DFT results

the gas-phase reaction Lu(NEt2)3 → LuH(NEt2)2 + EtN=CHMe
functional: PBE0-D3(BJ)
transition-state imaginary wavenumber (magnitude): 282 cm⁻¹
breaking C-H bond length in the transition state: 2.117 angstrom
breaking Lu-N bond length in the transition state: 2.315 angstrom
transition-state Lu-H bond length (bond being formed): 2.040 angstrom

gas-phase reaction AlMe2(O2CH) → AlHMe2 + CO2
functional: PBE0-D3(BJ)
transition-state imaginary wavenumber (magnitude): 404 cm⁻¹
breaking C-H bond length in the transition state: 1.879 angstrom
breaking Al-O bond length in the transition state: 2.053 angstrom
transition-state Al-H bond length (bond being formed): 1.658 angstrom

gas-phase reaction SiH3(OtBu) → SiH3(OH) + Me2C=CH2
functional: PBE0-D3(BJ)
transition-state imaginary wavenumber (magnitude): 1301 cm⁻¹
breaking C-H bond length in the transition state: 1.249 angstrom
breaking O-C bond length in the transition state: 2.182 angstrom
transition-state O-H bond length (bond being formed): 1.414 angstrom

gas-phase reaction HfCl4 + NH3 → HfCl3(NH2) + HCl
functional: PBE0-D3(BJ)
transition-state imaginary wavenumber (magnitude): 95 cm⁻¹
breaking N-H bond length in the transition state: 1.686 angstrom
breaking Hf-Cl bond length in the transition state: 3.184 angstrom
transition-state Cl-H bond length (bond being formed): 1.357 angstrom
transition-state Hf-N bond length (bond being formed): 2.049 angstrom

gas-phase reaction SbH2(NH2) → SbH + NH3
functional: PBE0-D3(BJ)
transition-state imaginary wavenumber (magnitude): 1585 cm⁻¹
breaking Sb-H bond length in the transition state: 1.809 angstrom
breaking Sb-N bond length in the transition state: 2.218 angstrom
transition-state N-H bond length (bond being formed): 1.450 angstrom

gas-phase reaction WO2(OtBu)2 → WO2(OH)(OtBu) + Me2C=CH2
functional: ωB97M-V
transition-state imaginary wavenumber (magnitude): 225 cm⁻¹
breaking C-H bond length in the transition state: 1.142 angstrom
breaking O-C bond length in the transition state: 2.886 angstrom
transition-state O-H bond length (bond being formed): 1.783 angstrom

gas-phase reaction Si(CH3)3(N(C(CH3)(NCH3))(CH3)) → CH3NC(CH3)NCH2 + SiH(CH3)3
functional: PBE0-D3(BJ)
ν_imag of the transition state (magnitude): 283 cm⁻¹
C-H bond length in the transition state (breaking bond): 1.261 angstrom
Si-N bond length in the transition state (breaking bond): 2.539 angstrom
forming Si-H bond distance at the TS: 1.672 angstrom

gas-phase reaction PH2Et → PH3 + C2H4
functional: PBE0-D3(BJ)
transition-state imaginary wavenumber (magnitude): 1363 cm⁻¹
breaking C-H bond length in the transition state: 1.397 angstrom
breaking P-C bond length in the transition state: 2.485 angstrom
transition-state P-H bond length (bond being formed): 1.684 angstrom

gas-phase reaction Mo(NtBu)2(StBu)2 + SiH4 → Mo(NtBu)2H(StBu) + SiH3(StBu)
functional: PBE0-D3(BJ)
transition-state imaginary wavenumber (magnitude): 234 cm⁻¹
breaking Si-H bond length in the transition state: 1.673 angstrom
breaking Mo-S bond length in the transition state: 2.509 angstrom
transition-state Mo-H bond length (bond being formed): 1.880 angstrom
transition-state S-Si bond length (bond being formed): 2.352 angstrom

gas-phase reaction In(dmap) + H2O → In(OH) + Hdmap, dmap: 1-dimethylamino-2-propoxo
functional: PBE0-D3(BJ)
transition-state imaginary wavenumber (magnitude): 691 cm⁻¹
breaking O-H bond length in the transition state: 1.200 angstrom
breaking In-O bond length in the transition state: 2.337 angstrom
transition-state O-H bond length (bond being formed): 1.212 angstrom
transition-state In-O bond length (bond being formed): 2.336 angstrom

gas-phase reaction Pt(MeCp)Me3 + H2O → Pt(MeCp)Me2(OH) + CH4
functional: PBE0-D3(BJ)
transition-state imaginary wavenumber (magnitude): 1111 cm⁻¹
breaking O-H bond length in the transition state: 1.359 angstrom
breaking Pt-C bond length in the transition state: 2.338 angstrom
transition-state C-H bond length (bond being formed): 1.308 angstrom
transition-state Pt-O bond length (bond being formed): 2.151 angstrom

gas-phase reaction Si(OtBu)4 + NH3 → Si(NH2)(OtBu)3 + tBuOH
functional: PBE0-D3(BJ)
transition-state imaginary wavenumber (magnitude): 916 cm⁻¹
breaking N-H bond length in the transition state: 1.180 angstrom
breaking Si-O bond length in the transition state: 2.068 angstrom
transition-state O-H bond length (bond being formed): 1.301 angstrom
transition-state Si-N bond length (bond being formed): 1.872 angstrom

gas-phase reaction Y(iBu)3 → YH(iBu)2 + Me2C=CH2
functional: PBE0-D3(BJ)
transition-state imaginary wavenumber (magnitude): 424 cm⁻¹
breaking C-H bond length in the transition state: 1.967 angstrom
breaking Y-C bond length in the transition state: 2.522 angstrom
transition-state Y-H bond length (bond being formed): 2.026 angstrom

gas-phase reaction Co(dmap)2 + H2O → Co(OH)(dmap) + Hdmap, dmap: 1-dimethylamino-2-propoxo
functional: PBE0-D3(BJ)
transition-state imaginary wavenumber (magnitude): 357 cm⁻¹
breaking O-H bond length in the transition state: 1.304 angstrom
breaking Co-O bond length in the transition state: 2.125 angstrom
transition-state O-H bond length (bond being formed): 1.122 angstrom
transition-state Co-O bond length (bond being formed): 2.098 angstrom

gas-phase reaction GaMe2(OMe) → GaHMe2 + HCHO
functional: PBE0-D3(BJ)
transition-state imaginary wavenumber (magnitude): 174 cm⁻¹
breaking C-H bond length in the transition state: 1.995 angstrom
breaking Ga-O bond length in the transition state: 2.237 angstrom
transition-state Ga-H bond length (bond being formed): 1.632 angstrom

the gas-phase reaction Zn(tBu)Cl → ZnHCl + Me2C=CH2
functional: PBE0-D3(BJ)
transition-state imaginary wavenumber (magnitude): 940 cm⁻¹
breaking C-H bond length in the transition state: 1.639 angstrom
breaking Zn-C bond length in the transition state: 2.060 angstrom
transition-state Zn-H bond length (bond being formed): 1.674 angstrom

gas-phase reaction Ta(NEt)Et3 → Ta(NEt)HEt2 + C2H4
functional: ωB97M-V
transition-state imaginary wavenumber (magnitude): 122 cm⁻¹
breaking C-H bond length in the transition state: 1.920 angstrom
breaking Ta-C bond length in the transition state: 2.494 angstrom
transition-state Ta-H bond length (bond being formed): 1.812 angstrom

the gas-phase reaction Al(CH2CHCH2)(CH3)2 → Al(CH3) + CH3CH2CHCH2
functional: PBE0-D3(BJ)
ν_imag of the transition state (magnitude): 654 cm⁻¹
shortest Al-C distance in the transition state (breaking bond): 2.170 Å
longest Al-C distance in the transition state (breaking bond): 2.303 Å
C–C separation in the transition state for the incipient bond: 1.93 angstrom

gas-phase reaction MoOCl3 + NH3 → MoOCl2(NH2) + HCl
functional: PBE0-D3(BJ)
transition-state imaginary wavenumber (magnitude): 219 cm⁻¹
breaking N-H bond length in the transition state: 1.830 angstrom
breaking Mo-Cl bond length in the transition state: 2.786 angstrom
transition-state Cl-H bond length (bond being formed): 1.329 angstrom
transition-state Mo-N bond length (bond being formed): 1.993 angstrom

gas-phase reaction AlH3(NEtMe2) + NH3 → AlH2(NH2)(NEtMe2) + H2
functional: PBE0-D3(BJ)
transition-state imaginary wavenumber (magnitude): 1113 cm⁻¹
breaking N-H bond length in the transition state: 1.406 angstrom
breaking Al-H bond length in the transition state: 1.967 angstrom
H···H separation in the TS geometry for the nascent bond: 0.969 angstrom
transition-state Al-N bond length (bond being formed): 1.936 angstrom

gas-phase reaction SnMe3(O2CH) → SnHMe3 + CO2
functional: PBE0-D3(BJ)
transition-state imaginary wavenumber (magnitude): 342 cm⁻¹
breaking C-H bond length in the transition state: 1.321 angstrom
breaking Sn-O bond length in the transition state: 2.502 angstrom
transition-state Sn-H bond length (bond being formed): 1.961 angstrom

gas-phase reaction NbEt5 + NH3 → NbEt4(NH2) + C2H6
functional: PBE0-D3(BJ)
transition-state imaginary wavenumber (magnitude): 1349 cm⁻¹
breaking N-H bond length in the transition state: 1.321 angstrom
breaking Nb-C bond length in the transition state: 2.469 angstrom
transition-state C-H bond length (bond being formed): 1.383 angstrom
transition-state Nb-N bond length (bond being formed): 2.198 angstrom

gas-phase reaction Ru(acac)3 + H2O → Ru(OH)(acac)2 + Hacac, acac: acetylacetonato
functional: PBE0-D3(BJ)
transition-state imaginary wavenumber (magnitude): 984 cm⁻¹
breaking O-H bond length in the transition state: 1.343 angstrom
breaking Ru-O bond length in the transition state: 2.116 angstrom
transition-state O-H bond length (bond being formed): 1.139 angstrom
transition-state Ru-O bond length (bond being formed): 1.992 angstrom

gas-phase reaction cyclo[CH(SiCl3)CHCHCHCH] → cyclo[C(SiCl2)CHCHCHCH] + HCl
functional: PBE0-D3(BJ)
ν_imag of the transition state (magnitude): 466 cm⁻¹
C-H bond length in the transition state (breaking bond): 1.855 angstrom
Si-Cl bond length in the transition state (breaking bond): 2.578 angstrom
forming Cl-H bond distance at the TS: 1.386 angstrom